crystal	symmetry	functional	result
FrTl4F5	C2/m	r2SCAN meta-GGA	mean Bader atomic volume of francium 37.4 Å^3; mean Bader atomic volume of thallium 29.0 Å^3; mean Bader atomic volume of fluorine 15.7 Å^3
Rb2HoYSe4	P2/m	r2SCAN+rVV10	mean Bader atomic volume of rubidium 28.0 Å^3; mean Bader atomic volume of holmium 16.2 Å^3; mean Bader atomic volume of yttrium 15.3 Å^3; mean Bader atomic volume of selenium 38.0 Å^3